Calculated properties

the Al(CH3)F* fragmentation step giving AlF* + CH3* on a RuAl(110) slab with an Al/Ru mixed termination was studied in r²SCAN+rVV10//rev-vdW-DF2 (remark: the same calculation in rev-vdW-DF2 missed its lab check; no saddle, as the path falls straight to the products; the slab's lower magnetic state isn't used), where its energy of the proposed path's top above the adsorbed reactant equals 0.02 eV. the reaction Ti(CH3NCH2)* → Ti* + CH3NCH2* on Si/Ti-terminated C54-TiSi2(131) (axes a < b < c) was studied in optB88-vdW//rev-vdW-DF2 (remark: the same calculation in rev-vdW-DF2 missed its lab check; no saddle was found on the path), where its energy of the proposed path's top above the adsorbed reactant equals 0.69 eV.